Computed values

| Compound | Case | Method | Remark | Thermodynamic energy threshold E_thr at 0 K [eV] |
|---|---|---|---|---|
| formation of rearranged O2CH⁺ from Mn(O2CH) by electron impact in the gas phase (other products: Mn + 2e⁻) | - | CCSD(T)//ωB97X-D3(BJ) | not checked against measurements | 11.37 |
| gas-phase dissociative electron attachment e⁻ + SiMe2(OSiMe3)2 → (CH3)2SiOSi(CH3)2OSi(CH3)3⁻ (rearranged) + CH3 | parent molecule: octamethyltrisiloxane | ωB97M-V//ωB97X-D3(BJ) | not checked against measurements | 2.97 |
| the gas-phase dissociative ionization e⁻ + SiMe2(OH) → SiMe2⁺ + OH + 2 e⁻ | - | PBE0-D3(BJ)//ωB97X-D3(BJ) | not checked against measurements | 11.92 |
| gas-phase dissociative ionization e⁻ + AlMe3(OH2) → AlMe3 + H2O⁺ + 2 e⁻ | - | PBE0-D3(BJ)//ωB97X-D3(BJ) | not checked against measurements | 13.04 |